Calculated properties

## MgCdZn6O8 in Cm, -0.5% biaxial strain in the (001) plane
PBEsol results
hole mass (harmonic mean over directions): 0.496 m_e
energy relative to the unstrained cell: 0.290 meV/atom
mean in-plane stress, positive in tension: -0.802 GPa

## LaYGa$_{2}$O$_{6}$ in P4/mmm
SevenNet-0 (machine-learned potential) results
volume: 11.6 Å³ per atom

## MgPbN2 in P3m1, at 12 GPa
SevenNet-0+D3(BJ) (machine-learned potential) results
lowest optical phonon at the zone centre (negative if imaginary): 72.28 cm⁻¹

## half-Heusler LiInSn in F-43m
PBE results
remark: without LO-TO splitting
highest zone-center phonon: 200 cm⁻¹

## Na2CO3 in C2/m
PBE+D3 results
electron effective mass: 0.62 electron masses

## AuNaTe4 in P2/c
MACE-MPA-0 (machine-learned potential) results
remark: doubtful: it relaxed to a cell whose proportions differ from the given one's by over 8%
shear modulus (Hill average): 3.50 GPa
Young's modulus (Hill average): 9.95 GPa
Poisson's ratio (Hill average): 0.422
longitudinal speed of sound in a polycrystal: 2.061 km/s
transverse speed of sound in a polycrystal: 0.758 km/s
elastic Debye temperature: 79.74 K

## YPb$_{3}$ in Pm$\bar{3}$m
PBEsol results
density of states within about 0.2 eV of the Fermi level: 0.587 states/eV per atom
mean Fermi velocity: 6.534 10⁵ m/s

## Ga5AlPAs5 in P3m1, +1.5% uniaxial strain along [1-100]
PBE results
mean transverse strain: -0.307 %